Compound	Symmetry	Functional	Remark	Net moment [μB/atom]	measured
CuAlSnS4	P4_122	r²SCAN	-	0.00	-
Zr5CdBi3	P6_3/mcm	r²SCAN	-	0.00	-
YPdPb	P-62m	r²SCAN	-	0.00	-
MgHg2Cd2Te5	I-4m2	HSE06+D3	-	0.00	-
La4Sb3O4	Amm2	r2SCAN+rVV10	-	0.00	-
bixbyite La2O3	-	r²SCAN	-	0.00	-
beta-Li3AsO4	-	PBE0	-	0.00	-
orthorhombic perovskite SmFeO3	-	r2SCAN+U	4f moments left out	0.00	saturation moment per atom = 0.0082 μB (orthoferrite, in a saturating field, weak ferromagnetic moment of canted antiferromagnet)
InCrO4	Cmmm	r2SCAN+U	-	0.17	-
MgRhSi	Pnma	r2SCAN+rVV10	-	0.00	-
Y3Al	Pm-3m	r²SCAN	-	0.36	-
YPt3Al2	P6_3/mmc	r²SCAN	-	0.00	-
SrGa2Ge2O8	C2/c	r²SCAN	-	0.00	-
Fe7Tc(AsO4)8	Pm	r2SCAN+U	the magnetic order is undecided	0.02	-
BaMg7Zn4O12	P3m1	r2SCANh	-	0.00	-
Au8Sn3	R-3c	r²SCAN	-	0.00	-
perovskite NaSbO3	-	HSE	-	0.00	-
AgCu2TaS4	P-42m	HSE	-	0.00	-
ZrSi2	P6_422	r²SCAN	-	0.00	-
Sc4PtGe3	Pmm2	r²SCAN	-	0.00	-
Pt17MoO36	P-3m1	optB86b-vdW	the magnetic order is undecided	0.04	-
TiZn8Ge3Si4P16	I-4	r2SCANh	-	0.00	-
Sb14Te13Se8	R-3	r2SCAN+rVV10	-	0.00	-
BaCa3Ti8F40	Cm	PBE0	-	0.00	-
Zr6O	P222_1	r²SCAN	-	0.00	-
RhAu4	I4/m	r2SCAN+rVV10	-	0.00	-
BiPtS	P2_13	r2SCAN+rVV10	-	0.00	-
Pr7Ni8AlBi8	F-43m	HSE	4f moments left out	0.00	-
AuBe5-type ZrNi5	F-43m	r²SCAN	-	0.26	-
Ba2Mg3Si4	Cmcm	r²SCAN	-	0.00	-
Ag8Hg4CoGe3O16	C2	r²SCAN	-	0.00	-
BaAg8Cd3Zn12Ga8S32	P1	r2SCANh	-	0.00	-